gas-phase dissociative electron attachment e⁻ + HfCp(OH)3 → HfCp(OH)2⁻ + OH | PBE0-D3(BJ)//ωB97X-D3(BJ) (remark: not checked against measurements) | thermochemical threshold at 0 K: 5.11 eV
tantalum (Im-3m, No. 229), unsupported 3.04-nm-thick nanosheet with (110) faces, made, 13-atomic-layer-thick film | PBEsol + non-self-consistent spin-orbit coupling on rescaled r2SCAN geometries (remark: a lower magnetic state may have been missed) | g(EF), electronic density of states per atom at the Fermi level: 1.27 states/(eV atom)
oxygen atom at a regular site near the amorphous HfO2/amorphous InGa3Zn2O8 interface, 3.4 Å into the amorphous HfO2 from interface 1, total charge +1, reaction: O-H → H on another O, sought towards the channel's middle | HISS (remark: one path at one site in one model; an end point may not be fully relaxed; may include a change elsewhere in the stack; the path dips below its end; not checked against measurements) | activation energy of the reverse reaction: 0.81 eV | reaction energy ΔEr (EFS − EIS): -0.19 eV
Al-terminated (100) surface of CsCl-type NiAl with one Ti adatom per supercell, 131 Å² surface supercell | r2SCAN (remark: not checked against measurements) | k∥-conserving fraction of electron reflection: 0.64 | interband reflection probability of electrons: 0.05
O-covered Mo(110) (0.50 ML, threefold sites, 2×1), C atom (in C6H15O3Si; bonded to 2 H, O and C; one of 3 alike) of reacted Si(OEt)4 (split into C6H15O3Si (on Mo and O) and C2H5O (on Mo)), areal coverage of 0.89 per square nanometer | PBEsol ΔSCF on r2SCAN+rVV10 geometries (remark: its lab check passed, but had no case like this; other products may be lower; the hole is probably overscreened in this small cell) | BE(C 1s) relative to the Fermi edge with single-line experimental calibration: 286.65 eV
single gas-phase pair of neutral Be and Re atoms, lowest-energy state found, with respect to the isolated atoms | scalar-relativistic PBE0 (remark: not checked against measurements; lacks spin-orbit coupling, which matters here) | interaction energy at a separation of 1.3 Å: 9.106 eV | interaction energy at a separation of 1.4 Å: 5.603 eV | interaction energy at a separation of 1.5 Å: 3.216 eV | interaction energy at a separation of 1.6 Å: 1.613 eV | interaction energy at a separation of 1.8 Å: 0.001 eV | interaction energy at a separation of 2 Å: -0.573 eV
ZrO2:Al,V (9.38 and 9.38 cat%, respectively) in the monoclinic P21/c phase, fully relaxed, single Zr26Al3V3O64 SQS | r2SCAN+rVV10 (remark: not checked against measurements) | average high-frequency dielectric constant ε∞: 4.99
single gas-phase pair of neutral Ne and Au atoms, lowest-energy state found, with respect to the isolated atoms | scalar-relativistic LDA (remark: not checked against measurements) | interaction energy at a separation of 0.6 Å: 655.6 eV | interaction energy at a separation of 0.7 Å: 381.8 eV | interaction energy at a separation of 0.8 Å: 231.9 eV | interaction energy at a separation of 0.9 Å: 144.3 eV | interaction energy at a separation of 1 Å: 90.79 eV | interaction energy at a separation of 1.1 Å: 57.61 eV
an O vacancy near the interface of Si4O5N2 on Si(001), 0.3 Å into the amorphous Si4O5N2 from interface 1, total charge 0, reaction: Si-Si + NH3 → Si-NH2 + H-Si | HISS + transition-state theory with a kT/h prefactor (remark: one path at one site in one model; an end point may not be fully relaxed; more than one step, with one saddle converged; not checked against measurements) | log10 k_−1 (k_−1 in s⁻¹, reverse step, ZPE-corrected) at 125 °C: -26.6 | log10 k_−1 (k_−1 in s⁻¹, reverse step, ZPE-corrected) at 400 °C: -10.3
bare Ir(111), N atom (bonded to 2 C and Ta; N-C 1.45 to 1.47 Å, N-Ta 2.06 Å) of intact adsorbed Ta(NMe2)5, coverage 0.98 per nm² | r2SCAN on r2SCAN+rVV10 geometries (remark: partly dissociated, with a bond stretched by over 18%) | ground-state QTAIM charge of N: -1.18 e | net Bader charge of the core-ionized nitrogen atom, core-hole charge included: -1.16 e | adsorbate Bader electron gain in the core-hole state (overstates charge transfer): 0.74
adsorbate-free Si(001)-(2x1), band of the antisymmetric Si-Cl stretch of Cl bonded to Si (one mode per cell) at the reacting site after the step SiH2Cl2(g) → SiHCl2* + H* (at neighbouring atoms of two dimers in one row (bare Ge and bare Ge)), lateral cell size 2.4 nm² | PBEsol (remark: the product may have lower forms) | ⟨d⟩ of the stretching bonds: 2.055 Å
unsaturated bond on a Ge atom bonded to three O atoms, close to the interface of GeO2 on Ge(001), 3.7 Å into the amorphous GeO2 from interface 2, total charge 0, reaction: Ge• + HCl → Ge-Cl + H | r2SCAN+rVV10 (remark: one path at one site in one model; the released atom ends up bonded, not free; an end point may not be fully relaxed; more than one step, with one saddle converged; the path dips below its start; not checked against measurements) | activation energy of the forward reaction: 1.30 eV
zinc-blende GaAs (F-43m), Cl on As's site, charge +1, spin 1/2, about C3v symmetry, nucleus: Cl with 3 Ga at 2.58 to 2.60 Å, part of the defect, 3.04 Å from the atom with the most spin | HSE06 (remark: this charge is never the stable one; the isotropic part lacks core polarization; in a test radical the isotropic part was over 25% off the all-electron value) | ³⁵Cl A-tensor eigenvalue with the smallest absolute value: 125 MHz | ³⁵Cl principal hyperfine coupling constant of intermediate magnitude: 125 MHz | chlorine-35 hyperfine interaction principal value of greatest magnitude: 145 MHz
180° polarization domain wall on (31-40) in wurtzite-structure ZnO, IDB*, kink density 1 per 3.5 cells, wall displacement via kink migration, εxx = εyy = +3% with z along the polar axis | r2SCAN+rVV10 (remark: not checked against measurements) | DW energy: 159.2 mJ/m² | Peierls barrier of the domain wall per unit area: 38.9 mJ/m² | activationless field for motion of the whole domain wall at 0 K: 11 MV/cm | polarization change across the domain wall: 143.5 μC/cm2
N vacancy near the interface of pseudomorphic Al0.25Ga0.75N on GaN(0001), depth 4.2 Å in GaN, interface 1 = Ga-polar (0001) GaN meeting Al0.25Ga0.75N, 4 Ga nearest neighbours | HSE06 (remark: one site in one model; this method missed its lab check) | thermodynamic charge transition level ε(+3/+1) referenced to the GaN valence band maximum: 0.47 eV | depth of the (+3/+1) level below the GaN conduction band minimum: 2.74 eV | thermodynamic charge transition level ε(+3/+1) referenced to the Al0.25Ga0.75N valence band maximum: 0.72 eV | depth of the (+3/+1) level below the Al0.25Ga0.75N conduction band minimum: 2.99 eV | thermodynamic charge transition level ε(+1/0) referenced to the GaN valence band maximum: 3.11 eV | depth of the (+1/0) level below the GaN conduction band minimum: 0.11 eV
gaseous Hf(OH)4⁺, doublet, cation of: tetrahydroxohafnium | ωB97X-D3(BJ) | ZPE: 1.396 eV
transition state of the gas-phase protolysis Rh(MeCp)(chd) + HCl → Rh(chd)Cl + MeCpH, singlet path; MeCpH: 1-methylcyclopentadiene, chd: 1,3-cyclohexadiene | ωB97X-D3(BJ) | magnitude of the imaginary vibrational frequency: 225 cm^-1 | Hirshfeld group charge Q of the atoms originating from the first reactant: 0.49 e
aqueous conversion of [In(C2H3O2)2(H2O)4]⁺ (octahedral, singlet, ligand bound by 2 carboxyl O) to [In(C2H3O2)2(H2O)5]⁺ (pentagonal bipyramidal, singlet, ligand bound by 2 carboxyl O), balanced by liquid water; ligand, in any protonation state: acetate | LC-ωPBE-D3(BJ)/SMD//B3LYP-D4 with no outer waters (remark: not checked against measurements) | standard Gibbs energy difference (products − reactants) at 25 °C: 28.6 kJ/mol
interstitial Ru in amorphous Nb2O5, +3 charge state, Fermi level at the middle of the gap, averaged over supercells using the most stable site in each | r2SCAN+rVV10 on r2SCAN geometries (remark: not checked against measurements; a learned potential made the glass; the glass settled further in some cells) | solution energy relative to bulk Ru: -0.37 eV | solution energy with a gas-phase Ru atom as reference: -7.04 eV
a-InGaZnO (In:Ga:Zn = 1:3:6), O atom (neighbours Zn at 1.97 Å (which has 4 O), Zn at 2.00 Å (4 O), In at 2.03 Å (5 O); 2.81 Å from the defect) at an O vacancy (charge 0; the missing O was bonded to 1 In, 2 Ga and 1 Zn; nearest metals Ga at 1.6 Å, Ga at 1.7 Å, Zn at 1.8 Å, In at 2.8 Å and Ga at 3.2 Å), 1 eV broadening applied, energy calibrant: measured ZnO peak | r2SCAN with a full core hole (remark: not checked against measurements; a learned potential made the glass) | oxygen K-edge photoabsorption cross section at peak 1 of 3: 0.97 Mb | peak absorption cross section at the oxygen K edge (2nd peak out of 3): 0.65 Mb | O K-edge XANES peak cross-section (peak 3 of 3): 0.73 Mb
a-InGaZnO (In:Ga:Zn = 1:2:1), O atom (neighbours Ga at 1.94 Å (which has 5 O), Ga at 1.97 Å (4 O), Zn at 2.09 Å (3 O), In at 2.20 Å (5 O); 2.48 Å from the defect) at an O vacancy (charge +1; the missing O was bonded to 1 Ga and 3 Zn; nearest metals Zn at 1.8 Å, Zn at 1.8 Å, Zn at 2.1 Å, Ga at 2.7 Å and In at 3.5 Å) | r2SCAN (remark: not checked against measurements; a learned potential made the glass; it may ionize in a larger cell; this form is never the stable one in HSE06) | oxygen-17 isotropic hyperfine coupling (HFC): -42.0 MHz | smallest-magnitude ¹⁷O A-tensor principal component: -36.7 MHz | principal value of A(¹⁷O) with the second-largest magnitude: -36.9 MHz | largest-magnitude ¹⁷O A-tensor principal component: -52.5 MHz
Pca2_1 HfO2 (100) slab in vacuum (6 cation layers), polar c axis, coverage of 2 NH3 per 25 Å² on each face | r2SCAN+rVV10 (remark: not checked against measurements; it may have no barrier to the lower form; only metastable) | mean cation q_Bader (cation layer 1 from the surface, two-face average): 2.61 e | mean cation q_Bader (cation layer 2 from the surface, two-face average): 2.66 e | mean cation q_Bader (cation layer 3 from the surface, two-face average): 2.66 e
a-InGaZnO (In:Ga:Zn = 3:2:1), In atom (with a share of the trapped electrons; neighbours O at 2.10, 2.16, 2.22 and 2.31 Å; nearest metal In at 2.82 Å; 5.3 Å from the defect) at interstitial H (charge -1; as a hydroxyl; nearest metals In at 2.6 Å, In at 2.7 Å, In at 2.9 Å, In at 2.9 Å and Ga at 3.2 Å) | r2SCAN (remark: a learned potential made the glass; it may ionize in a larger cell; metals trap two of the electrons, and in HSE06 such forms are almost never as stable as charge +1) | change in atomic-sphere s occupancy Δns (same atom, with the defect minus without): 0.09
nickel monosilicide (Pnma, No. 62), vanadium incorporated on the Ni sublattice | RPBE (remark: not checked against measurements) | ΔEf relative to the most stable V site (Ni-rich limit set by E_f = 0 for a native defect): 0.65 eV | ΔEf relative to the most stable V site (Si-rich limit set by E_f = 0 for a native defect): 0.00 eV | formation energy relative to the most stable V site, at the midpoint of the chemical potential range: 0.00 eV
gaseous Ge(SiH3)3, name: tris(silyl)germanium | ωB97M-V//ωB97X-D3(BJ) | E(cation, optimized) − E(cation, neutral geometry): -0.56 eV | anion relaxation energy (E_relaxed − E_neutral geometry): -0.89 eV
the gas-phase dissociation SnMe2(NH2)⁻ → SnMe(NH2)⁻ + CH3 | ωB97M-V//ωB97X-D3(BJ) (remark: not checked against measurements) | energy of dissociation at 0 K: 2.55 eV
hcp cobalt (P63/mmc, No. 194), Mn_Co defect | PBEsol (remark: the same calculation in RPBE missed its lab check) | minimum principal component of the elastic dipole tensor (positive = expansive): -2.5 eV | P2, elastic dipole tensor eigenvalue with P1 ≤ P2 ≤ P3 (positive for expansion): -0.3 eV | highest principal component of the elastic dipole tensor, P_max (positive for expansion of the host): -0.3 eV
amorphous Si3N4 substrate covered with NH2 at 4.3 per nm² and NH at 4.3 per nm², etch step (*N)2SiF2 + HF(g) + H2O(g) → (*N)SiF3 + *NH + H2O(g) (HF breaking the Si-N back bond, with H2O as the proton's relay; once the site has reacted with 1 HF), at the Si atom initially bonded to two F (1.59, 1.61 Å) and two N (1.73, 1.75 Å), 1.73 Å bond cleaved, 1.16 nm² surface cell | transition-state theory on RPBE//r2SCAN+rVV10 (remark: r2SCAN+rVV10 missed its lab check on barriers; its edge-sharing tetrahedra may be unusually reactive; one patch of a glass that a learned potential made; one site of one small amorphous model; the surface is metastable, as it has a lower form) | common logarithm of the rate coefficient in s⁻¹ for crossing the barrier from the adsorbed state at 25 °C: -15.5 | common logarithm of the rate coefficient in s⁻¹ for crossing the barrier from the adsorbed state at 250 °C: -4.0 | common logarithm of the rate coefficient in s⁻¹ for crossing the barrier from the adsorbed state at 600 °C: 2.1
rutile germanium dioxide (P42/mnm, No. 136), N_O defect, q = 0, S = 1/2, approximately C_2v symmetry | HSE06 | total spin population on the Ge atoms: -0.02 electrons | total spin population on the N atoms: 0.90 electrons | total spin population on the O atoms: 0.12 electrons
gaseous RuF(CO)2⁻, singlet, anion of: dicarbonylfluororuthenium | ωB97X-D3(BJ) | ZPE: 0.506 eV | lowest harmonic frequency: 70 cm^-1 | harmonic wavenumber of the highest-frequency mode: 2009 cm^-1
Ru(0001)-(2×2)-O (0.25 ML, hcp sites), reaction aniline → C6H6N* + H* (by C-H scission, on the surface's metal atoms), in-plane cell area 1.01 nm², pressure of the gas 10 Pa | transition-state theory on r2SCAN+rVV10 (remark: this method missed its lab check on sticking probabilities) | Arrhenius activation energy of the surface reaction starting from the adsorbed state at 250 °C: 0.92 eV | log10 of the attempt frequency for reaction from the adsorbed state in s⁻¹ at 250 °C: 12.6 | log10 of the forward rate constant from the adsorbed state (s⁻¹) at 250 °C: 3.8 | decadic logarithm of the reverse reaction rate constant, k in s⁻¹, at 250 °C: 8.4 | log10 of the reaction probability at 250 °C: 0.0
gas-phase reaction Ca(NMe2)2 → CaH(NMe2) + MeN=CH2 | ωB97M(2)//PBE0-D3(BJ) (remark: not checked against measurements) | reaction enthalpy at 298 K: 157.8 kJ/mol